Relaxed structures from a DFT study of Cl on Te's site at the Zn core of the 30° Shockley partial in ZnTe (F-43m)

They can include metastable forms and reference structures, such as a clean host or a free molecule. Learned potentials proposed many of the starting structures, and made any amorphous part.

The defect in the dipole's cell (ClTe287Zn288, charge -1), relaxed in r2SCAN:
576
Lattice="23.1802 -21.2111 1.0321 21.8721 21.2111 -1.1864 0 0 17.2967" pbc="T T T"
Te 11.875 10.118 -0.564
Zn 29.396 11.074 -0.532
Te 29.392 13.696 -0.492
Te 16.927 6.588 -0.394
Te 24.457 6.621 -0.361
Zn 19.42 7.477 -0.358
Zn 26.943 7.519 -0.418
Te 19.411 10.128 -0.382
Te 26.912 10.155 -0.437
Zn 14.383 10.996 -0.45
Zn 21.908 11.02 -0.378
Te 14.415 13.659 -0.433
Zn 16.927 14.539 -0.358
Zn 24.422 14.568 -0.382
Zn 24.497 3.985 -0.264
Te 21.923 13.666 -0.348
Te 24.461 17.21 -0.304
Zn 19.501 18.093 -0.254
Zn 29.602 0.44 -0.126
Zn 22.212 0.467 -0.07
Zn 14.735 0.346 -0.002
Te 24.957 -3.931 0.124
Zn 19.897 -3.1 0.107
Cl 27.277 -0.575 0.118
Te 17.427 -3.987 0.17
Zn 27.464 -3.158 0.223
Te 30.061 -7.482 0.291
Te 32.603 -3.899 0.279
Te 15.005 -7.525 0.357
Zn 32.575 -6.577 0.375
Zn 12.475 -3.079 0.356
Zn 10.019 -6.628 0.591
Te 10.003 -4.022 0.645
Zn 35.157 -3.015 0.703
Te 40.168 -4.02 0.759
Zn 5.091 -3.086 0.814
Te 42.829 -0.462 0.911
Te 5.182 -0.438 0.934
Zn 40.363 0.443 0.975
Zn 2.735 0.46 1.036
Te 35.211 -0.388 1.061
Te 40.539 3.091 1.199
Zn 5.513 3.976 1.283
Zn 35.594 4.052 1.383
Te 35.656 6.681 1.422
Zn 8.104 7.474 1.485
Te 10.686 2.977 1.566
Te 33.118 3.221 1.567
Zn 30.663 7.58 1.601
Te 30.648 10.202 1.612
Zn 13.167 3.903 1.716
Te 13.149 6.577 1.672
Te 28.199 6.623 1.728
Te 15.648 10.121 1.723
Zn 25.66 11.04 1.734
Zn 28.157 14.586 1.687
Te 25.816 3.033 1.848
Zn 28.273 3.987 1.837
Te 20.7 6.61 1.812
Zn 15.649 7.459 1.755
Zn 23.189 7.498 1.803
Te 23.168 10.141 1.779
Zn 18.149 11.006 1.777
Te 18.174 13.659 1.806
Te 25.662 13.679 1.767
Zn 20.677 14.552 1.82
Te 18.281 3.072 1.87
Zn 20.756 3.966 1.898
Te 20.729 17.2 1.899
Zn 23.235 18.108 1.872
Te 30.803 -0.478 1.973
Zn 11.168 0.303 1.981
Te 23.517 -0.471 2.063
Zn 18.497 0.431 2.093
Zn 25.97 0.412 2.126
Te 16.053 -0.472 2.166
Te 26.152 -18.101 2.292
Zn 21.166 -17.218 2.324
Te 21.168 -3.985 2.278
Zn 16.167 -3.108 2.338
Zn 23.645 -3.116 2.281
Te 21.243 -14.57 2.399
Te 28.752 -14.572 2.409
Zn 23.748 -13.687 2.379
Te 23.769 -11.033 2.401
Zn 18.772 -10.151 2.439
Zn 26.274 -10.164 2.419
Te 18.749 -7.509 2.414
Te 26.262 -7.505 2.385
Zn 28.77 -6.661 2.444
Zn 21.235 -6.632 2.368
Te 28.737 -3.997 2.379
Zn 31.239 -3.075 2.368
Zn 16.278 -13.668 2.492
Te 31.301 -11.06 2.508
Te 16.282 -11.033 2.519
Zn 13.755 -6.65 2.534
Te 13.718 -4.032 2.485
Zn 33.119 0.716 2.507
Zn 33.808 -10.175 2.612
Te 33.826 -7.496 2.56
Zn 11.28 -10.151 2.683
Te 11.268 -7.53 2.724
Zn 36.348 -6.651 2.755
Te 36.41 -3.996 2.837
Zn 8.808 -3.099 2.85
Zn 38.938 -3.117 2.932
Te 6.306 -3.996 2.951
Te 8.861 -0.473 3.085
Te 39.129 -0.469 3.12
Zn 6.439 0.483 3.09
Zn 44.072 0.451 3.089
Te 1.481 -0.448 3.184
Zn 36.642 0.386 3.2
Te 6.774 3.113 3.449
Zn 39.29 3.983 3.371
Te 36.815 3.067 3.483
Zn 9.363 3.925 3.64
Zn 34.418 7.573 3.601
Te 9.35 6.596 3.672
Zn 31.982 4.139 3.77
Te 31.913 6.752 3.751
Zn 11.869 7.448 3.815
Te 11.879 10.129 3.763
Zn 29.397 11.07 3.791
Te 29.392 13.696 3.833
Te 14.505 3.051 3.934
Te 16.931 6.597 3.933
Te 24.467 6.592 3.945
Zn 26.945 7.514 3.894
Te 19.411 10.132 3.942
Te 26.913 10.151 3.883
Zn 14.387 11 3.877
Zn 21.909 11.022 3.944
Te 14.416 13.661 3.893
Zn 24.421 14.569 3.94
Te 29.546 3.088 3.961
Zn 16.989 3.943 4.015
Zn 24.539 3.943 4.017
Zn 19.424 7.482 3.968
Te 21.922 13.668 3.974
Zn 16.925 14.541 3.971
Te 24.46 17.211 4.016
Te 22.057 3.075 4.057
Zn 19.5 18.094 4.076
Zn 22.252 0.437 4.23
Zn 29.716 0.424 4.204
Te 12.355 -0.497 4.311
Te 19.789 -0.456 4.256
Te 27.236 -0.47 4.256
Zn 14.787 0.425 4.316
Te 24.928 -3.987 4.448
Zn 19.904 -3.099 4.435
Te 22.399 -18.109 4.474
Zn 24.916 -17.215 4.461
Te 24.995 -14.561 4.537
Te 22.496 -7.51 4.534
Zn 24.991 -6.64 4.539
Te 17.437 -3.991 4.499
Zn 27.42 -3.114 4.497
Te 17.506 -14.58 4.634
Zn 20 -13.689 4.569
Zn 27.515 -13.691 4.573
Te 20.018 -11.04 4.595
Te 27.541 -11.027 4.588
Zn 22.514 -10.16 4.564
Te 30.072 -7.491 4.618
Zn 17.492 -6.628 4.581
Te 32.611 -3.869 4.579
Zn 12.456 -3.106 4.637
Zn 15.036 -10.151 4.695
Zn 30.061 -10.167 4.666
Te 15.015 -7.524 4.686
Zn 32.576 -6.549 4.688
Te 12.539 -11.012 4.827
Zn 10.023 -6.646 4.91
Zn 33.219 0.712 4.869
Te 10.004 -4.032 4.982
Zn 35.184 -3.08 5.006
Te 40.168 -4.019 5.093
Zn 5.091 -3.088 5.132
Te 42.832 -0.461 5.246
Te 5.187 -0.44 5.243
Zn 40.363 0.441 5.304
Te 35.515 -0.484 5.429
Zn 10.043 0.304 5.407
Zn 2.739 0.461 5.353
Te 40.538 3.091 5.514
Zn 5.527 3.972 5.623
Zn 35.639 4.06 5.657
Te 35.675 6.688 5.733
Te 10.582 2.97 5.808
Zn 8.113 7.455 5.845
Te 33.189 3.204 5.895
Zn 30.665 7.594 5.923
Te 30.651 10.215 5.943
Zn 13.129 3.821 6.049
Te 13.123 6.525 5.997
Te 28.203 6.639 6.049
Te 15.639 10.103 6.048
Zn 28.148 14.58 6.012
Zn 28.275 3.997 6.085
Te 20.706 6.605 6.13
Zn 15.622 7.435 6.08
Zn 23.198 7.485 6.104
Te 23.169 10.131 6.095
Zn 18.141 10.996 6.101
Zn 25.659 11.035 6.052
Te 18.172 13.652 6.131
Te 25.656 13.672 6.089
Zn 20.675 14.55 6.143
Te 18.295 3.072 6.195
Te 25.802 3.088 6.194
Zn 20.773 3.96 6.207
Te 20.733 17.199 6.226
Zn 23.24 18.108 6.197
Te 31.118 -0.363 6.339
Te 23.496 -0.454 6.417
Zn 18.509 0.43 6.399
Zn 25.955 0.451 6.378
Te 16.061 -0.464 6.478
Te 26.16 -18.101 6.616
Zn 21.164 -17.219 6.645
Te 21.172 -3.981 6.606
Zn 16.155 -3.104 6.648
Zn 23.652 -3.099 6.591
Zn 31.244 -2.987 6.648
Te 21.245 -14.57 6.721
Te 28.757 -14.576 6.74
Zn 23.749 -13.684 6.702
Te 23.774 -11.03 6.724
Zn 26.28 -10.153 6.742
Te 18.75 -7.507 6.742
Te 26.277 -7.494 6.706
Zn 21.235 -6.627 6.692
Te 28.753 -3.955 6.66
Zn 16.293 -13.663 6.809
Te 31.303 -11.072 6.847
Te 16.289 -11.029 6.845
Zn 18.777 -10.147 6.764
Zn 13.754 -6.629 6.848
Zn 28.784 -6.617 6.754
Te 13.703 -4.012 6.801
Zn 33.804 -10.171 6.936
Te 33.821 -7.492 6.878
Zn 11.283 -10.139 7.006
Te 11.269 -7.519 7.054
Zn 36.349 -6.672 7.09
Te 36.409 -4.019 7.178
Zn 8.768 -3.061 7.154
Te 6.288 -4.007 7.274
Zn 38.934 -3.127 7.266
Zn 6.478 0.395 7.412
Zn 44.081 0.45 7.419
Te 8.872 -0.506 7.545
Te 39.164 -0.475 7.487
Te 1.492 -0.448 7.509
Zn 36.73 0.485 7.546
Zn 39.341 4.001 7.699
Te 6.759 3.061 7.786
Te 36.851 3.122 7.804
Zn 34.429 7.567 7.905
Zn 9.348 3.794 7.986
Zn 31.938 4.106 8.014
Te 9.358 6.517 8.016
Te 31.927 6.725 8.065
Zn 11.857 7.435 8.132
Te 11.873 10.119 8.082
Zn 29.396 11.078 8.117
Zn 26.941 7.524 8.207
Te 26.913 10.16 8.207
Zn 14.384 10.987 8.204
Te 14.417 13.65 8.225
Te 29.393 13.7 8.158
Te 14.49 3.013 8.259
Te 29.512 3.124 8.27
Zn 16.964 3.93 8.323
Zn 24.523 3.984 8.333
Te 16.928 6.588 8.252
Te 24.458 6.623 8.275
Zn 19.422 7.475 8.282
Te 19.412 10.126 8.263
Zn 21.909 11.021 8.256
Te 21.923 13.667 8.296
Zn 16.927 14.533 8.297
Zn 24.422 14.568 8.263
Te 24.462 17.21 8.344
Zn 29.732 0.488 8.404
Te 22.052 3.084 8.384
Zn 19.505 18.09 8.404
Te 12.34 -0.549 8.505
Te 27.267 -0.443 8.536
Te 19.765 -0.453 8.588
Zn 14.735 0.346 8.641
Zn 22.223 0.445 8.554
Te 22.398 -18.109 8.798
Zn 24.915 -17.216 8.781
Te 17.426 -3.984 8.82
Te 24.948 -3.971 8.762
Zn 19.895 -3.097 8.753
Zn 27.443 -3.09 8.783
Te 24.992 -14.561 8.861
Zn 20.015 -13.68 8.894
Zn 27.508 -13.687 8.894
Te 20.027 -11.033 8.919
Te 27.538 -11.024 8.91
Zn 22.523 -10.152 8.887
Te 22.506 -7.501 8.856
Te 30.062 -7.479 8.938
Zn 17.486 -6.622 8.904
Zn 25.001 -6.626 8.855
Te 32.58 -3.886 8.892
Te 17.521 -14.567 8.958
Zn 30.053 -10.152 8.985
Zn 15.035 -10.147 9.014
Te 15.008 -7.518 9.005
Zn 32.572 -6.57 9.012
Zn 12.475 -3.078 9.004
Te 12.54 -11.018 9.147
Zn 10.02 -6.626 9.24
Te 10.003 -4.02 9.293
Zn 35.122 -3.135 9.32
Te 40.171 -4.024 9.422
Zn 5.091 -3.085 9.462
Te 42.847 -0.465 9.584
Te 5.181 -0.437 9.584
Te 35.391 -0.46 9.665
Zn 40.389 0.446 9.657
Zn 2.734 0.461 9.688
Te 40.551 3.094 9.851
Zn 5.512 3.978 9.931
Zn 35.699 4.082 9.987
Zn 33.185 0.735 10.142
Te 35.674 6.701 10.058
Zn 8.103 7.478 10.136
Te 10.687 2.977 10.213
Te 33.181 3.292 10.213
Zn 30.671 7.583 10.235
Te 13.15 6.577 10.319
Te 30.654 10.205 10.263
Zn 28.158 14.59 10.335
Zn 13.168 3.903 10.362
Zn 28.245 4.022 10.402
Te 28.2 6.654 10.37
Zn 15.651 7.456 10.402
Zn 23.18 7.516 10.422
Te 15.651 10.118 10.375
Te 23.165 10.154 10.419
Zn 18.153 11.002 10.424
Zn 25.661 11.045 10.376
Te 25.664 13.683 10.414
Te 18.28 3.074 10.514
Te 25.787 3.1 10.511
Zn 20.756 3.966 10.521
Te 20.698 6.612 10.454
Te 18.177 13.655 10.457
Zn 20.681 14.547 10.468
Zn 23.239 18.106 10.523
Zn 11.171 0.303 10.629
Zn 25.972 0.461 10.644
Te 20.734 17.195 10.553
Te 23.508 -0.446 10.729
Te 30.966 -0.435 10.68
Zn 18.49 0.434 10.73
Te 16.048 -0.472 10.813
Te 26.151 -18.099 10.941
Te 21.176 -3.977 10.923
Zn 23.654 -3.093 10.893
Zn 21.18 -17.215 10.976
Te 21.249 -14.566 11.049
Zn 23.754 -13.682 11.029
Te 23.776 -11.027 11.05
Te 26.275 -7.493 11.028
Zn 21.239 -6.625 11.011
Te 28.743 -3.952 10.986
Zn 16.167 -3.107 10.986
Zn 31.268 -3.095 11.017
Te 28.751 -14.57 11.058
Zn 16.302 -13.657 11.132
Zn 26.282 -10.153 11.067
Zn 18.78 -10.145 11.085
Te 18.752 -7.504 11.062
Zn 28.781 -6.622 11.083
Te 13.718 -4.03 11.135
Te 31.297 -11.054 11.162
Te 16.289 -11.025 11.166
Te 33.82 -7.497 11.204
Zn 13.757 -6.648 11.182
Zn 33.807 -10.178 11.258
Zn 11.285 -10.148 11.327
Te 11.269 -7.527 11.374
Zn 36.344 -6.664 11.41
Te 36.392 -3.998 11.494
Zn 8.81 -3.097 11.499
Te 6.307 -3.993 11.599
Zn 38.928 -3.127 11.585
Te 8.862 -0.472 11.733
Zn 6.441 0.484 11.738
Te 39.088 -0.466 11.792
Te 1.488 -0.449 11.841
Zn 44.081 0.452 11.757
Zn 36.643 0.489 11.861
Zn 39.341 4.001 12.028
Te 6.776 3.114 12.096
Te 36.835 3.118 12.143
Zn 34.432 7.569 12.244
Zn 9.364 3.925 12.287
Te 9.351 6.597 12.32
Zn 31.91 4.12 12.398
Te 31.923 6.73 12.392
Te 11.88 10.129 12.41
Zn 29.399 11.077 12.436
Zn 11.872 7.447 12.462
Zn 26.94 7.532 12.533
Te 26.913 10.166 12.532
Zn 14.387 11.001 12.528
Te 14.414 13.666 12.548
Te 29.393 13.7 12.482
Te 14.505 3.052 12.582
Te 29.49 3.135 12.587
Zn 24.487 4.034 12.619
Te 16.932 6.596 12.582
Te 24.447 6.658 12.59
Zn 19.425 7.482 12.612
Te 19.414 10.13 12.591
Zn 21.911 11.021 12.592
Te 21.926 13.666 12.624
Zn 16.927 14.539 12.619
Zn 24.425 14.568 12.589
Te 22.04 3.088 12.702
Zn 16.989 3.943 12.659
Te 24.465 17.21 12.666
Zn 19.5 18.093 12.724
Te 27.26 -0.459 12.843
Zn 29.705 0.526 12.807
Te 19.767 -0.456 12.906
Zn 22.214 0.447 12.857
Te 12.356 -0.497 12.96
Zn 14.786 0.426 12.964
Te 22.404 -18.108 13.131
Zn 24.921 -17.213 13.113
Te 17.44 -3.991 13.149
Te 24.936 -3.979 13.075
Zn 19.908 -3.1 13.076
Zn 27.426 -3.124 13.12
Te 24.996 -14.558 13.189
Zn 20.011 -13.681 13.219
Zn 27.515 -13.689 13.223
Te 20.022 -11.033 13.244
Te 27.538 -11.023 13.239
Zn 22.519 -10.154 13.211
Te 22.501 -7.502 13.18
Zn 17.493 -6.629 13.229
Zn 24.997 -6.638 13.177
Te 32.583 -3.908 13.245
Te 17.512 -14.567 13.286
Zn 15.037 -10.154 13.342
Zn 30.053 -10.158 13.319
Te 15.015 -7.526 13.334
Te 30.052 -7.473 13.276
Zn 32.572 -6.597 13.347
Zn 12.457 -3.106 13.286
Te 12.539 -11.018 13.474
Zn 10.025 -6.644 13.559
Te 10.005 -4.031 13.632
Te 40.164 -4.017 13.742
Zn 35.127 -3.121 13.658
Zn 5.095 -3.087 13.781
Te 42.81 -0.46 13.899
Te 5.195 -0.439 13.893
Te 35.339 -0.45 14.009
Zn 40.339 0.446 13.976
Zn 2.749 0.462 14.005
Zn 10.044 0.304 14.055
Te 40.539 3.093 14.179
Zn 5.531 3.973 14.271
Zn 35.678 4.07 14.343
Te 35.663 6.69 14.393
Te 10.584 2.97 14.456
Zn 8.114 7.456 14.492
Zn 25.714 0.651 14.574
Zn 33.128 0.725 14.564
Te 33.152 3.281 14.565
Te 13.125 6.525 14.645
Zn 30.667 7.591 14.572
Te 30.652 10.21 14.585
Zn 13.131 3.822 14.697
Zn 28.261 4.032 14.745
Te 28.195 6.658 14.696
Zn 15.624 7.435 14.729
Te 15.641 10.103 14.696
Zn 18.144 10.995 14.75
Zn 25.659 11.037 14.706
Te 25.658 13.673 14.741
Zn 28.149 14.582 14.661
Te 18.289 3.073 14.846
Te 25.759 3.202 14.819
Te 20.702 6.612 14.783
Zn 23.188 7.501 14.771
Te 23.166 10.142 14.753
Te 18.174 13.65 14.778
Zn 20.678 14.547 14.792
Zn 23.242 18.106 14.844
Zn 20.761 3.97 14.851
Te 20.735 17.196 14.871
Te 30.89 -0.461 15.021
Te 16.057 -0.465 15.129
Te 23.467 -0.463 15.07
Zn 18.5 0.432 15.053
Zn 23.672 -3.121 15.22
Te 26.164 -18.1 15.265
Zn 21.171 -17.215 15.301
Zn 21.24 -6.625 15.34
Te 21.183 -3.975 15.253
Te 28.725 -3.913 15.336
Zn 16.155 -3.105 15.296
Te 21.244 -14.566 15.373
Te 28.759 -14.575 15.388
Zn 23.75 -13.68 15.353
Te 23.774 -11.024 15.374
Zn 26.279 -10.15 15.394
Zn 18.777 -10.147 15.414
Te 18.754 -7.505 15.391
Te 26.271 -7.485 15.356
Zn 28.771 -6.606 15.424
Zn 31.271 -3.119 15.373
Zn 16.293 -13.663 15.466
Te 31.304 -11.07 15.492
Te 16.285 -11.031 15.495
Te 33.823 -7.5 15.535
Zn 13.754 -6.632 15.497
Te 13.703 -4.014 15.45
Zn 33.808 -10.179 15.586
Zn 11.285 -10.144 15.657
Te 11.269 -7.523 15.702
Zn 36.342 -6.647 15.737
Te 36.385 -3.984 15.83
Zn 8.769 -3.06 15.803
Te 6.289 -4.006 15.924
Zn 38.92 -3.118 15.908
Te 39.062 -0.461 16.115
Zn 6.482 0.395 16.062
Zn 44.082 0.45 16.061
Te 8.876 -0.506 16.195
Te 1.493 -0.449 16.153
Zn 36.598 0.469 16.278
Te 6.761 3.061 16.434
Zn 39.316 3.998 16.356
Te 36.819 3.115 16.487
Zn 9.35 3.794 16.633
Zn 34.403 7.546 16.583
Te 9.36 6.516 16.662
Te 31.892 6.699 16.714
Zn 31.86 4.072 16.772
Zn 11.859 7.435 16.781
Te 14.49 3.013 16.909
Te 29.414 3.055 16.92
Te 22.036 3.092 17.038
Zn 16.963 3.931 16.978
Te 12.341 -0.55 17.155
Te 19.767 -0.455 17.237
Te 22.402 -18.11 17.448
Zn 24.918 -17.216 17.43
Te 24.992 -14.561 17.509
Zn 20.008 -13.679 17.544
Zn 27.509 -13.688 17.542
Zn 22.525 -10.144 17.536
Te 22.515 -7.487 17.506
Zn 25.014 -6.609 17.51
Te 17.51 -14.569 17.613
Te 20.027 -11.03 17.569
Te 27.537 -11.025 17.559
Zn 30.052 -10.157 17.631
Zn 17.484 -6.626 17.554
Zn 15.025 -10.156 17.667
Te 12.529 -11.035 17.798
